First-principles data

We ran r2SCAN+rVV10 + harmonic transition-state theory on rescaled r2SCAN geometries and vibrations on N$_\text{i}$ migration in trimolybdenum silicide (Mo$_3$Si) (Pm$\bar{3}$n) (N$_2$ pressure of 1 bar, dilute limit assumed, compound phases excluded) (remark: not checked against measurements) and found that its base-10 logarithm of the permeability in atoms per meter per second at 100 °C is -22.5, its base-10 logarithm of the permeability in atoms per meter per second at 400 °C is -4.4 and its base-10 logarithm of the permeability in atoms per meter per second at 800 °C is 4.2.
When I migration by the interstitial mechanism in TaN (P-62m) (at rest I takes a site of N and pushes that atom out, in the fastest direction, along [001], under 1 bar of I2, as if the solution stayed dilute and no compound formed) is calculated with r2SCAN+rVV10 + harmonic transition-state theory on rescaled r2SCAN geometries and vibrations (remark: not checked against measurements; the small cell strains the interstitial, raising its energy; the small cell strains the saddle, raising its energy; one saddle of the network is mostly a move of host atoms, with an assumed prefactor; a lower path may have been missed), the base-10 logarithm of the permeability in atoms per meter per second at 100 °C is -208.1, the base-10 logarithm of the permeability in atoms per meter per second at 400 °C is -107.9 and the base-10 logarithm of the permeability in atoms per meter per second at 800 °C is -61.4.
When S$_\text{i}$ migration in ruthenia (RuO$_2$) (P4$_2$/mnm) (approximately isotropic, value for the fastest direction, H$_2$S and H$_2$ at 1 bar each, hypothetical dilute solid solution with no compound phases) is calculated with r2SCAN+rVV10 + harmonic transition-state theory on rescaled r2SCAN geometries and vibrations (remark: not checked against measurements; run without spin, though r2SCAN would give the crystal moments; a lower path may have been missed), the base-10 logarithm of the permeability in atoms per meter per second at 100 °C is -50.4, the base-10 logarithm of the permeability in atoms per meter per second at 400 °C is -19.3 and the base-10 logarithm of the permeability in atoms per meter per second at 800 °C is -4.8.